DFT results

1T-SnS₂ monolayer, free-standing, with adjacent upper-face and lower-face S vacancies at minimum separation and one Re atom | r²SCAN+rVV10 (remark: not checked against measurements; the top is a crossing of two electronic states) | activation energy for penetration of the sheet from the site where it lands 2.01 eV
Si(001)-(2×1):Cl with rebonded SB steps, reaction Si2H6(g) + Cl* → SiH3* + SiH3Cl(g) (exchange with a surface group; the two bonds swap partners) at a surface Si atom that is rebonded to a step, 4.73 nm² cell | HSE06-D3(BJ)//r²SCAN+rVV10 with a CCSD(T) cluster correction (remark: not checked against measurements; includes a rearrangement after desorption; other bonds change too; the product isn't quite the equation's) | energy of desorption of the gaseous product -1.78 eV
N on O's site in amorphous In-Ga-Zn oxide (In:Ga:Zn = 4:2:3), at an O site originally bonded to In at 2.07 Å, In at 2.10 Å, In at 2.17 Å | r²SCAN (remark: a learned potential made the glass; not checked against measurements, and a related check on crystals missed; a single hole may be bound too weakly; one site in one model) | trap depth Ec − Et (0/1+) 0.62 eV | trap depth Ec − Et (1-/0) 0.05 eV | trap level Et − Ev (0/1+) 0.51 eV | trap level Et − Ev (1-/0) 1.07 eV
Al [Fm-3m], W on Al's site next to a vacancy of Al, in the lowest form on its migration path | GGA-PBEsol (remark: this method missed its lab check) | relaxation volume ΔV_rel -11.1 Å³
perovskite (SrTiO₃)_4 containing 1 Ti-site Al and 1 O-site F, lowest arrangement found, stress-free, space group P4, pseudocubic axes a ≤ b ≤ c | DFT-LDA (remark: the same calculation in r2SCAN+rVV10 missed its lab check; omits the quantum motion that keeps real SrTiO3 non-polar) | frequency of the a-polarised soft phonon 106 cm⁻¹ | soft-mode frequency ωs in the b direction 106 cm⁻¹ | soft-mode frequency along the c axis 112 cm⁻¹ | fraction of the a-axis ionic permittivity due to the soft mode 0.37 | fractional soft-mode contribution to ε_ion along b 0.37 | soft-mode fraction of the ionic dielectric constant along c 0.43
gas-phase dissociative ionization e⁻ + HfCl3(NMe2) → HfCl2(NMe2) + Cl⁺ + 2 e⁻ | B2GP-PLYP-D3(BJ)//ωB97X-D3(BJ) (remark: not checked against measurements) | thermochemical onset at 0 K 18.22 eV
lone Re atom on a substrate-free pristine 1T-PtSe₂ single layer | r²SCAN+rVV10 (remark: this method missed its lab check; may not be converged; a second code binds it more weakly) | transition-state energy for penetration relative to the free atom -3.31 eV
hydroxylated m-HfO₂(1̄11) (2.3 nm⁻² terminal OH, 2.3 nm⁻² bridging OH) with 3.1 nm⁻² adsorbed HCl, 1.31 nm² cell | RPBE//r²SCAN+rVV10 (remark: a rebuilt layer, which a real surface needn't reach) | ΔE_vac vs. the unmodified surface (referenced to the potential deep in the slab) 0.59 eV
F on O's site in amorphous InGaZnO4, at an O site originally bonded to Zn at 1.96 Å, In at 2.03 Å, In at 2.08 Å | r²SCAN (remark: a learned potential made the glass; not checked against measurements; one site in one model) | O vacancy filling energy relative to ½F₂ (q = 0 empty, q = +1 filled, EF at the CBM, negative if exothermic) -4.20 eV | O vacancy filling energy relative to ½F₂ (q = +2 empty, q = +1 filled, EF at the CBM, negative if exothermic) -4.05 eV
S substituting for Si at the coincidence interface of Si-terminated NiSi2(111) with Ti-terminated TiN(111), most stable site, one solute atom per 0.88 nm², matched at 7:12 surface cells, rotated by 10.9°, TiN strained by -2.8% and -2.8% | r²SCAN (remark: an idealized interface, with no sites tried inside the TiN) | minimum S-Ni distance from the solute 2.22 angstrom | minimum S-Ti distance from the solute 2.29 angstrom | minimum S-Si distance from the solute 2.50 angstrom | S solute charge from Bader analysis -1.18 e | Hirshfeld-partitioned magnetic moment of solute S 0.00 μ_B | Voronoi volume VV of solute S 14.0 Å³
[Ru(C₃H₂O₄)(H₂O)₄]⁺ cation in water, octahedral, doublet, ligand bound by 2 carboxyl O; ligand, in any protonation state: malonate | ωB97M-V/SMD//B3LYP-D4 with no outer waters | intrinsic atomic orbital (IAO) charge of the Ru atom 1.39 e | intrinsic atomic orbital charge on the malonate ligand -1.29 e | mean q_IAO per H₂O ligand 0.22 e | charge of the most positive hydrogen atom in the intrinsic atomic orbital basis 0.453 e | net spin population (α − β) on Ru 0.92
ZrSi₂ [Cmcm] | GGA-PBEsol (remark: not checked against measurements) | ρλ along the a axis at constant λ 22.8 ×10⁻¹⁶ Ω m² | ρλ along the b axis at constant λ 40.5 ×10⁻¹⁶ Ω m² | resistivity–mean free path product for transport along c, constant-λ approximation 18.7 ×10⁻¹⁶ Ω m² | ρλ averaged over directions at constant λ 24.6 ×10⁻¹⁶ Ω m²
single Mo adatom on Mo(110) with a 3:1 Mo:Ir mixed surface layer | transition-state theory on r²SCAN+rVV10 (remark: not checked against measurements; the added element's arrangement is assumed; the prefactor is assumed, and may be tenfold off) | kex per path, adatom ↔ surface atom (T = 25 °C) 2e-18 s⁻¹ | kex per path, adatom ↔ surface atom (T = 100 °C) 2.3e-12 s⁻¹ | kex per path, adatom ↔ surface atom (T = 250 °C) 2e-05 s⁻¹ | kex per path, adatom ↔ surface atom (T = 400 °C) 0.13 s⁻¹
C DB backed by three Si atoms near the 4H-SiC(0001)/Al₂O₃ interface, 1.0 Å into the 4H-SiC from interface 2, the C face, (000-1), of 4H-SiC against Al2O3, total charge +1, reaction: C-H → bare C + H in a nearby bond | r²SCAN (remark: one path at one site in one model; the products have a lower arrangement; only H's modes are counted; the same calculation in HSE06 missed its lab check) | ΔZPE of the forward barrier for H -0.151 eV | ΔE_ZPE‡ (forward, D) -0.107 eV | zero-point shift of the backward barrier, protium -0.141 eV | ΔZPE‡_rev (D) -0.100 eV | zero-point energy of the products minus that of the reactants, with hydrogen -0.010 eV | reaction ZPE change, products minus reactants, with D -0.007 eV
a shorted capacitor of tetragonal (P4mm) PbTiO3 (001) between Pt(001) electrodes, 13 cation planes thick, ending in PbO, fcc Pt strained to fit the film, abrupt single-domain model | r²SCAN+rVV10 (remark: not checked against measurements) | zero-field polarization Pz of the local structure in the middle of the film 87.9 μC/cm2 | electric displacement field at the center of the film 87.1 μC/cm2 | strain normal to the interface at the film's mid-thickness, taking bulk with the same in-plane lattice as zero -0.3 % | mean out-of-plane polar cation–anion displacement δz in the bulk crystal 0.41 angstrom
gas-phase reaction Sc(OiPr)3 → ScH(OiPr)2 + Me2CO | CCSD(T)//PBE0-D3(BJ) (remark: not checked against measurements) | ΔH_298K for the reaction 237.6 kJ mol⁻¹
corundum (Al₂O₃), C interstitial (Cᵢ), charge +1, spin 1/2, about C1 symmetry, nucleus: O with 4 Al at 1.86 to 1.91 Å, 2.36 Å from the atom with the most spin | HSE (remark: this charge is never the stable one) | ¹⁷O Fermi contact term -13.6 MHz | b(¹⁷O) in A∥ = a + 2b -3.65 MHz | site spin magnetisation (Voronoi-cell integration) 0.020 electrons | spin-up minus spin-down s occupation in the atom's PAW sphere 0.002 electrons | l = 1 component of the spin population in the atom's PAW sphere 0.014 electrons
AlF₂* dissociation to AlF* + F* at the (110) surface of tungsten | r²SCAN+rVV10//rev-vdW-DF2 (remark: the same calculation in rev-vdW-DF2 missed its lab check) | forward activation barrier from the adsorbed reactant 0.55 eV
fragmentation of an isolated SnH₂(OH) molecule into SnH₂⁻ and OH upon electron attachment | r²SCAN-D4//ωB97X-D3(BJ) (remark: not checked against measurements) | thermochemical onset at 0 K 1.50 eV
N dangling bond (backed by two Si) with added H near the interface of SiO2 on Si3N4, 6.6 Å into the amorphous Si3N4 from interface 2 | HISS (remark: one site in one model; shallow levels aren't counted; a lower structure may be missing) | thermodynamically stable charge state with EF at the valence band maximum of amorphous Si₃N₄ 2 e | q at EF = E_CBM of amorphous Si₃N₄ 0.00 e
Rh substituting for Al at the Σ3 (112)[1-10] symmetric tilt grain boundary in CsCl-type RhAl, one antisite atom per 0.87 nm² | r²SCAN (remark: not checked against measurements) | E_seg(free surface) − E_seg(interface) per antisite atom in the Rice-Wang model, with E_seg negative if bound and the most stable site on either fracture surface 0.65 eV | change in the ideal work of separation per unit area, antisite at its energetically preferred site on either fracture surface 0.12 J/m^2 | ΔE_seg (free surface) for an antisite atom moving from a bulk RhAl substitutional site to its lowest-energy site on either fracture surface, negative if bound -0.34 eV
B4 ZnO, missing Zn atom neighboring Mg replacing Zn (VZn–MgZn), in the lowest form on its migration path | HSE (remark: a rival form or path lies close; not checked against measurements) | relaxation volume at charge -2, Fermi level at the top of the valence band 2.0 Å³ | relaxation volume (charge state -2, electron reservoir at the CBM) -3.2 Å³
a free-standing (101) film of 5 cation layers cut from tetragonal (P42/nmc) Hf0.5Zr0.5O2, indexed on a 3.6 × 3.6 × 5.2 Å cell, Hf and Zr in alternate planes, with 3 HCl taken up on each face per 45 Å² cell | r²SCAN on r²SCAN+rVV10 geometries (remark: not checked against measurements) | ΔE_bulk of the parent phase relative to the m-phase (P21/c) 114.1 meV per cation
Rh [Fm3̄m], vacancy-mediated jump of one In solute atom into an adjacent vacant Rh site, 2.69 Å jump with fractional vector 0, 0.5, 0.5 | LAK + a wind-force scattering model (remark: the same calculation in r2SCAN missed its lab check; its sign is often wrong in transition metals) | electron-wind coefficient K = Z*_wind ρ for current along the jump (negative for a push along the electron flow) 43 μΩ·cm
reaction AlH3(N(CH3)3)(g) + RuO4(g) → RuAl(s) + 1/6 N(CH3)3(g) + 5/6 CH3NCH2(g) + 5/6 CO(g) + 19/6 H2O(g) | r²SCAN+rVV10//rev-vdW-DF2 (remark: this method missed its lab check, putting depositions too far uphill) | ΔEel for the reaction -5.55 eV | thermodynamic driving force as ΔG of reaction at 200 °C, each gas at 1 bar -7.67 eV | thermodynamic driving force as ΔG of reaction at 300 °C, each gas at 1 bar -8.13 eV | thermodynamic driving force as ΔG of reaction at 400 °C, each gas at 1 bar -8.59 eV
GeH + O channel of gas-phase Ge(O)H dissociation | PBE0-D3(BJ)//ωB97X-D3(BJ) (remark: not checked against measurements) | 0 K bond dissociation energy 4.47 eV
single HF molecule on suspended graphene with a one-ring hexavacancy whose 6 edge carbons are substituted by nitrogen | r²SCAN+rVV10 | ΔZPVE at the translocation transition state (free gas as reference) 0.077 eV
Ta [Im3̄m], Ag diffusion via vacancies, on Ta's site, paired with a vacancy of Ta | optB86b-vdW on r²SCAN geometries (remark: the same calculation in r2SCAN missed its lab check on differences between solutes) | diffusion activation energy at the equilibrium vacancy concentration 3.87 eV | Q at fixed vacancy concentration 0.69 eV
Si dangling bond (backed by two O and one Si) with B in place of the Si near the interface of SiO2 on Si0.75Ge0.25(110) strained to Si, 1.4 Å into the amorphous SiO2 from interface 1 | HISS (remark: one site in one model; shallow levels aren't counted) | equilibrium defect charge state across the full band gap of Si₀.₇₅Ge₀.₂₅ 0.00 e
Y2Al3Si2 [C2/m], r2SCAN structure, axes b < c < a | HSE06 + Boltzmann transport with a constant mean free path (remark: the same calculation in r2SCAN missed its lab check) | orientationally averaged weak-field ordinary Hall coefficient at 295 K 5.07 ×10⁻¹⁰ m³/C
isolated neutral S–Ir diatomic system, lowest electronic state found, head-on collision, by centre-of-mass energy | scalar-relativistic MP2 (remark: not checked against measurements) | r_min at 300 eV 0.824 angstrom | r_min at 1000 eV 0.590 angstrom
4H-SiC, carbon divacancy (VC–VC), in its lowest form at each charge | r²SCAN (remark: not checked against measurements) | lowest principal elastic dipole moment at charge +2 and EF = Ev (positive sign: defect expands the lattice) -15.8 eV | elastic dipole P_mid (intermediate eigenvalue, positive for outward expansion of the crystal), charge +2, EF = VBM -4.9 eV | largest principal value of the elastic dipole tensor in charge state +2 with the Fermi level at the VBM (positive for lattice expansion) 14.3 eV